Simulation summary

MVS run on MgFeIr2 (space group Fm-3m), (110) surface, slab thickness = 6.4 Å finished: DOS within ~0.2 eV of EF = 0.747 states/eV per atom, spin polarization near the Fermi level = -19.84 %, maximum site-projected spin moment = 3.371 Bohr magnetons
HSE06 run on ScInTe2 (space group R3m), neutral In-site vacancy (V_In), pure-element reservoirs, 28-atom supercell (remark: doubtful: it includes the strain energy of another functional's geometry) finished: defect formation energy = 0.22 eV
HSE06 run on ordered In0.6Al0.4P0.2As0.8 (space group Imm2) finished: calculated VBM–CBM gap = 1.35 eV
r2SCAN run on ordered Cd0.625Hg0.375Te (space group Fmm2), Tl dopant on a Hg site (Tl_Hg) (site 1 of 2), 1-in-6 replacement finished: calculated ε(lowest unoccupied) − ε(highest occupied) = 0.000 eV, calculated maximum bandgap in the neighbourhood of the Fermi energy = 0.220 eV
HSE06 run on Na2In2SiS6 (space group Cc), Sb dopant on a S site (Sb_S) (site 1 of 6), 1-in-24 replacement finished: calculated maximum bandgap in the neighbourhood of the Fermi energy = 1.871 eV, calculated ε(lowest unoccupied) − ε(highest occupied) = 1.871 eV, total magnetic moment per cell = 1 Bohr magnetons, maximum site-projected spin moment = 0.433 Bohr magnetons [experiment: undoped Na2In2SiS6 (monoclinic, Cc): band gap 3.27 eV]
r2SCAN run on Ba2CoB2O6 (space group C2/m), (100) surface, slab thickness = 4.2 Å (remark: not the ground state) finished: calculated VBM–CBM gap = 1.56 eV
r²SCAN+D3(BJ) run on Ga3BP4 (space group Pmm2) finished: electron band mass = 0.39 m_e
r²SCAN+D3(BJ) run on scheelite-type LuVO4 (space group I4_1/a), Ti dopant on a Lu site (Ti_Lu), 1-in-4 replacement finished: substitution energy = 3.25 eV
r2SCAN run on Ca3Pt2Au (space group Cmmm), (100) surface, slab thickness = 9.8 Å finished: surface energy = 0.71 J/m²
PBEsol+DMFT run on Mn8N (space group Fm-3m), (111) surface, slab thickness = 8.2 Å finished: largest long-lived d-shell local moment in the paramagnetic state = 3.002 Bohr magnetons, largest instantaneous d-shell moment m_inst = 3.336 Bohr magnetons
GFN1-xTB (tight binding) run on 2H-NbSe2, Te dopant on a Se site (Te_Se), 1-in-16 replacement finished: DOS within ~0.4 eV of EF = 1.125 states/eV per atom
AM05 run on Nb3SnS6 (space group P6_322), neutral native Nb interstitial (Nb_i), supercell of 40 atoms finished: DOS within ~0.4 eV of EF = 0.314 states/eV per atom